{"formula": "Hf3Pd2NiGaAl2", "case": "slab model of the (010) surface, film thickness ca. 12 Å, Miller–Bravais indices {10-10} in the hexagonal parent, Cu substitution at the outermost Pd positions", "xc": "MGGAC", "work function [eV]": 4.1}
{"formula": "WCo2Ni", "sg": "I-4m2", "case": "(100) surface, 3.5 Å film", "xc": "HSE12s", "work function [eV]": 4.4}
{"formula": "NbW5Mo4 (110) surface", "sg": "P4/mmm, #123", "case": "4.5 Å thick film", "xc": "DFT (r2SCAN)", "work function [eV]": 4.6}
{"formula": "Ti2V2Ir (110) surface", "sg": "I4/mmm, #139", "case": "6.4 Å thick film", "xc": "DFT-PBEsol", "work function [eV]": 4.5}
{"formula": "Ta3WMo2 (100) surface", "sg": "Cmmm, #65", "case": "6.9 Å thick film", "xc": "DFT (r2SCAN)", "work function [eV]": 4.8}
{"formula": "Ti4IrRh", "sg": "P4/mmm", "case": "(110) surface, 8.6 Å film", "xc": "r²SCAN+SOC", "work function [eV]": 4.2}
{"formula": "Ca6Mg2O", "sg": "Fm-3m", "case": "(111) surface, 5.8 Å film", "xc": "hybrid DFT (HSE06)", "work function [eV]": 3.3}
{"formula": "IrZn2Ge (0001) surface", "sg": "P63/mmc, #194", "case": "8.2 Å thick film", "xc": "LDA+SOC", "remark": "doubtful", "work function [eV]": 4.2}
{"formula": "Fe (iron)", "case": "slab model of the (0001) surface, ca. 8 Å thick, outermost iron exchanged for silver", "xc": "DFT (r2SCAN)", "remark": "doubtful", "work function [eV]": 4.7}
{"formula": "Rh2Pd (100) surface", "sg": "I4/mmm, #139", "case": "4.0 Å thick film", "xc": "DFT (r2SCAN)", "work function [eV]": 4.5}
{"formula": "MgAg2In (110) surface", "sg": "Fm-3m, #225", "case": "9.4 Å thick film", "xc": "MS-B86bl", "work function [eV]": 4.1}
{"formula": "NbCoAl (010) surface", "sg": "Pnma, #62", "case": "3.9 Å thick film", "xc": "hybrid DFT (HSE06)", "work function [eV]": 4.6}